Calculated properties

Task: estimate the PBE+D2 result for KSr$_2$AsCl$_2$ in P-6m2.
Answer: effective mass of electrons 0.27 mₑ

Q: What does PBE+D3(BJ) give for WMoS2Se2 in P-6m2 (-0.5% biaxial strain in the (0001) plane) (remark: without LO-TO splitting)?
A: The ω$_{max}$(Γ) is 458 cm-1.

Task: estimate the DFT (LDA) result for CrMoC2 in P4/mmm.
Answer: D(E) averaged from about 0.2 eV below to about 0.2 eV above E$_F$ 0.749 states/eV per atom, mean Fermi speed 3.036 10⁵ m/s, DOS spin polarization near E$_F$ 32.26 % and largest local spin magnetic moment μ$_{spin}$ 1.409 μB

Q: What does DFT-PBEsol give for SnSi$_5$C$_6$ in Cm (uniaxial strain ε = +1.5% along [001])?
A: The calculated bandgap energy is 1.74 eV.

Task: estimate the LAK result for ZrNb$_3$C$_2$N$_2$ in Pm.
Answer: D(E) averaged from about 0.2 eV below to about 0.2 eV above E$_F$ 0.522 states/eV per atom

Q: What does DFT-PBE give for FeNi in R-3m?
A: The D(E) averaged from about 0.2 eV below to about 0.2 eV above E$_F$ is 0.914 states/eV per atom, the mean Fermi speed is 3.436 10⁵ m/s, the DOS spin polarization near E$_F$ is -61.29 % and the largest local spin magnetic moment μ$_{spin}$ is 2.563 μB.
In the lab, Fe0.5Ni0.5 (alloy, Fm-3m) shows an ordered moment of 2.6 μB (for Fe, neutron diffraction and magnetometry).

Q: What does DFT-PBE give for Al$_2$NP in P3m1?
A: The elastic stiffness coefficient c$_{44}$ is 49.62 GPa.

Q: What does rev-vdW-DF2 give for B$_2$NP in P3m1?
A: The D(E) averaged from about 0.4 eV below to about 0.4 eV above E$_F$ is 0.275 states/eV per atom.

Q: What does PBE+D3(BJ) give for TeSe in P3221 (-0.8% biaxial strain in the (0001) plane)?
A: The lattice strain perpendicular to the (0001) planes is 0.591 %.

Q: What does PBE0@PBE give for C in Ia-3?
A: The calculated bandgap energy is 4.21 eV.
As measured, C (diamond, Fd-3m) has a band gap of 5.4 eV (298 K).

Task: estimate the DFT-r2SCAN result for Y4PO4I in C2/m.
Answer: ΔE$_f$ -3.12 eV/atom

Task: estimate the AM05 result for zinc silicon nitride (ZnSiN$_2$) in P3m1.
Answer: elastic stiffness coefficient c$_{13}$ 81.95 GPa, elastic stiffness coefficient c$_{33}$ 378.4 GPa and elastic stiffness coefficient c$_{44}$ 73.87 GPa

Q: What does optB88-vdW give for Ba$_2$LaNi$_3$O$_7$ in Pmmm?
A: The magnetic moment per atom is 0.16 μ_B/atom.

Task: estimate the DFT-PBEsol result for YLuTa$_2$O$_8$ in P2 (+2.4% isotropic strain within the (010) plane).
Answer: volume per atom 12.2 A^3/atom

Task: estimate the PBE+U result for V$_4$Mn$_2$Fe$_3$O$_{18}$ in P-1.
Answer: a 4.862 Å, b-axis length 7.324 Å and c 9.227 Å

Q: What does RPBE give for CsCuO in I4/mmm?
A: The effective mass of electrons is 0.45 mₑ.